Computed values

Compound; Space group; Case; Functional; Result
LaTaN2O; Fmmm; uniaxial [100] strain of -1.5%; r²SCAN; "distance from O to its farthest first-shell neighbor 2.015 angstrom; strain averaged over the two transverse directions 0.313 %"
Ba2CuO3; Immm; under biaxial strain of +1.2% in the (001) plane; r²SCAN; "distance from O to its farthest first-shell neighbor 2.083 angstrom; lattice strain Δd/d0 of the (001) planes -0.875 %"
ordered Ba0.75Sr0.25NiO2; Imm2; uniaxial [001] strain of +1%; r²SCAN; "distance from O to its farthest first-shell neighbor 1.889 angstrom; strain averaged over the two transverse directions -0.331 %"
MgVO3; Cmcm; +1.6% biaxial strain in the (100) plane; HSE06; "distance from O to its farthest first-shell neighbor 2.063 angstrom; lattice strain Δd/d0 of the (100) planes -0.729 %"
XeC2O4F2; C2/m; at 1.5 GPa; rVV10; "distance from O to its farthest first-shell neighbor 1.172 angstrom; dilatation ΔV/V -9.041 %"
Si2N2O; Cmc21; -; HSE06; distance from O to its farthest first-shell neighbor 1.622 angstrom
As2SO2; C2; under biaxial strain of +1.5% in the (001) plane; HSE06+D3; "distance from O to its farthest first-shell neighbor 1.806 angstrom; lattice strain Δd/d0 of the (001) planes -0.403 %"
Ag3InP2O8; C2/m; +3% biaxial strain in the (001) plane; HSE06; "distance from O to its farthest first-shell neighbor 1.555 angstrom; lattice strain Δd/d0 of the (001) planes -4.377 %"
LaY2O4; Cmcm; -0.75% biaxial strain in the (001) plane; r²SCAN; "distance from O to its farthest first-shell neighbor 2.566 angstrom; lattice strain Δd/d0 of the (001) planes 0.666 %"
molybdic oxide; Cmcm; under biaxial strain of +0.8% in the (100) plane; r2SCAN+rVV10; "distance from O to its farthest first-shell neighbor 1.946 angstrom; lattice strain Δd/d0 of the (100) planes -0.123 %"
Rb2PdPtO4; Amm2; under biaxial strain of -2.4% in the (100) plane; r²SCAN; "distance from O to its farthest first-shell neighbor 1.970 angstrom; lattice strain Δd/d0 of the (100) planes 0.646 %"
α-Ga4GeO8; -; uniaxial [010] strain of -3%; r²SCAN; "distance from O to its farthest first-shell neighbor 2.128 angstrom; strain averaged over the two transverse directions 1.030 %"
copper(II) oxide; Cmce; -; r2SCAN+rVV10; distance from O to its farthest first-shell neighbor 1.965 angstrom
C22H12N2O2S; P-1; at 1 GPa; rVV10; "distance from O to its farthest first-shell neighbor 1.458 angstrom; dilatation ΔV/V -5.685 %"
low-temperature orthorhombic La2NiO4; -; pressure: 10 GPa; GGA-PBEsol; "distance from O to its farthest first-shell neighbor 2.310 angstrom; dilatation ΔV/V -5.422 %"
C18H10Cl2O2S2; P-1; +1.5% uniaxial strain along [100]; HSE06+D3; "distance from O to its farthest first-shell neighbor 1.224 angstrom; strain averaged over the two transverse directions -0.341 %"
C10H2I2O2S2; P21/c; at 1.5 GPa; r2SCAN+D3(BJ); "distance from O to its farthest first-shell neighbor 1.227 angstrom; dilatation ΔV/V -9.276 %"
LaZrNO2; I212121; -; r²SCAN; distance from O to its farthest first-shell neighbor 2.425 angstrom
post-perovskite iron sesquioxide; -; -; r²SCAN; distance from O to its farthest first-shell neighbor 2.037 angstrom
moganite (silicon dioxide); -; under biaxial strain of +0.8% in the (010) plane; r²SCAN; "distance from O to its farthest first-shell neighbor 1.622 angstrom; lattice strain Δd/d0 of the (010) planes 0.059 %"
barium dititanate; C2/m; pressure: 8 GPa; r²SCAN; "distance from O to its farthest first-shell neighbor 2.128 angstrom; dilatation ΔV/V -5.129 %"
La3NbO7; Pnma; -; r²SCAN; distance from O to its farthest first-shell neighbor 2.459 angstrom
scrutinyite (lead(IV) oxide); -; uniaxial [001] strain of +1.6%; r²SCAN; "distance from O to its farthest first-shell neighbor 2.231 angstrom; strain averaged over the two transverse directions -0.490 %"
HfSi2O6; C222; pressure: 5 GPa; r²SCAN; "distance from O to its farthest first-shell neighbor 1.604 angstrom; dilatation ΔV/V -4.461 %"